First-principles data

DFT (PBEsol) predicts that the (001) surface of Rh4Pd in Immm (13.5 Å film) has a γ_surf of 2.83 J/m2. DFT (PBEsol) gives the (100) surface of LaAg2SnGe (lanthanum silver tin germanide) in I4mm (thickness t = 4.4 Å) a WF of 4.00 eV.